DFT results

Within DD-PBE0, O-site Cl in amorphous Ga-Zn mixed oxide ([Ga]:[Zn] = 2:1) (remark: a learned potential made the glass; not checked against measurements) is found to have a standard deviation over sites of the Fermi level, counted upwards from the conduction band minimum, at which the ion takes two electrons and parts into a neutral O vacancy and a distant ion (charge +1) of 0.37 eV.